PBEsol+DMFT at 600 K with no U on the anions gives potassium nickel fluoride (K2NiF5) in P4/mmm (double counting: following, kelvin: 600) a proportion of states on the magnetic ions at the poorer edge of the DMFT band gap, defined as 0 if the gap is absent or set by a broad band of 0.00 %.
r2SCAN+DMFT at 600 K gives Mg3CoO4 in R-3m (double counting: following, kelvin: 600) a proportion of states on the magnetic ions at the poorer edge of the DMFT band gap, defined as 0 if the gap is absent or set by a broad band of 68 %.
r2SCAN+DMFT at 600 K with no U on the anions gives cubic SrTcO3 (double counting: following, kelvin: 600) a proportion of states on the magnetic ions at the poorer edge of the DMFT band gap, defined as 0 if the gap is absent or set by a broad band of 0.00 %.